DFT results

When solid Al2Ni(acac)4(OiPr)4 (molecular crystal, space group Ccce, 2 formula units per primitive cell) is calculated with rev-vdW-DF2 (remark: this method missed its lab check on differences between like compounds; probably too high, as the crystal has no thermal expansion or disorder; a very soft mode may overstate the entropy and pressure), the ΔS_subl (T = 298 K, P = 1 bar) is 319 J/(mol K).